Q: What does optB86b-vdW give for orthorhombic Rh5NiAl6 (space group Cmmm)?
A: The electronic density of states near the Fermi level (within about 0.4 eV) is 0.404 states/eV per atom.